Computed values

compound  theory  remark  result
Pm-3m Sr3SnO(110) on Pm-3m LaAlO3(110)  r2SCAN+rVV10  this method failed a lab check: work of separation  separation work 0.92 J/m2
amorphous Zr0.9Sc0.1O1.95 on GaN  DFT-r2SCAN  a learned potential made the glass  gate insulator density ρ_ins 5.049 g cm⁻³; insulator's high-frequency relative permittivity ε∞ 4.449
terbium(0001)/chromium sulfide bromide (001) interface  r2SCAN+rVV10 with HSE06 band edges  this method failed a lab check: a barrier's change between two metals on one substrate; 4f levels left out  electron barrier height 0.34 eV; hole barrier height 1.39 eV
zirconium(0001)/iron disulfide (100) interface  r2SCAN+rVV10 with HSE06 band edges  this method failed a lab check: a barrier's change between two metals on one substrate  electron barrier height 0.41 eV; hole barrier height 1.83 eV